Calculated properties

At the HSE06 level, In3ClF2 in P21/m shows a HSE06 density-of-states hole mass m_dh of 0.48 mₑ, a N_v*K* for holes (HSE06) of 1.1, a HSE06 hole effective mass along the lightest direction of 0.33 mₑ, a largest eigenvalue of the HSE06 hole effective mass tensor of 0.72 mₑ, a smallest HSE06 direct gap between the top two valence bands near the band edge of 1.32 eV and an assured HSE06 complexity factor for holes of 1.1. At the HSE06 with spin-orbit coupling where it matters, at 300 K level, tetragonal Cd1 F1 P1 Sr1 in No. 129 shows a HSE06 density-of-states hole mass m_dh of 2.24 mₑ. At the HSE06 with spin-orbit coupling where it matters, at 300 K level, tetragonal Cd8 F11 In2 Te5 Tl3 in No. 115 (carriers: holes) shows a HSE06 density-of-states hole mass m_dh of 2.77 mₑ.